DFT results

* BiSbSe2Te, sheet, two layers, parallel, Se over Se: HSEsol calculated Eg^dir 1.309 eV
* BiSbSeTe2, sheet, two layers, parallel, Te over Se: r2SCAN+rVV10 calculated Eg^dir 0.698 eV
* Bi2Te3, nanosheet, 180°-twisted bilayer with Te directly above non-interfacial Te: r2SCAN+rVV10 calculated Eg^dir 0.964 eV
* LuTlPI, sheet, two layers, parallel, Tl over I: rVV10 calculated Eg^dir 2.026 eV
* WS2, nanosheet, bilayer, 0° twist, S atop W: HSE06@PBE calculated Eg^dir 2.383 eV
* BiSbSTe2, nanosheet, 2L, parallel orientation, Te eclipsing Te: HSE calculated Eg^dir 0.921 eV
* InTe, nanosheet, 2L, parallel orientation, Te eclipsing Te: HSE03 calculated Eg^dir 1.740 eV
* CdBr2, sheet: GLLB-SC calculated Eg^dir 5.481 eV